First-principles data

Q: What does DFT (r2SCAN) give for Ni2EuSiP (space group I4mm, tetragonal)?
A: The mean atoms-in-molecules (AIM) basin volume for Eu is 16.8 Å3, the mean atoms-in-molecules (AIM) basin volume for Ni is 12.8 Å3, the mean atoms-in-molecules (AIM) basin volume for Si is 14.7 Å3 and the mean atoms-in-molecules (AIM) basin volume for P is 17.9 Å3.

Task: estimate the DFT (r2SCAN) result for Fe10ScSi2 (space group Immm, orthorhombic).
Answer: mean atoms-in-molecules (AIM) basin volume for Sc 10.8 Å3, mean atoms-in-molecules (AIM) basin volume for Fe 12.2 Å3 and mean atoms-in-molecules (AIM) basin volume for Si 14.7 Å3

Task: estimate the DFT (r2SCAN) result for ZrCu4ZnAl2 (space group R-3m).
Answer: mean atoms-in-molecules (AIM) basin volume for Zr 14.4 Å3, mean atoms-in-molecules (AIM) basin volume for Cu 16.9 Å3, mean atoms-in-molecules (AIM) basin volume for Zn 12.3 Å3 and mean atoms-in-molecules (AIM) basin volume for Al 9.1 Å3

Task: estimate the r2SCAN+U result for SnMoP2O8 (space group C2/m, monoclinic).
Answer: mean atoms-in-molecules (AIM) basin volume for Sn 20.5 Å3, mean atoms-in-molecules (AIM) basin volume for Mo 10.5 Å3, mean atoms-in-molecules (AIM) basin volume for P 2.9 Å3 and mean atoms-in-molecules (AIM) basin volume for O 15.2 Å3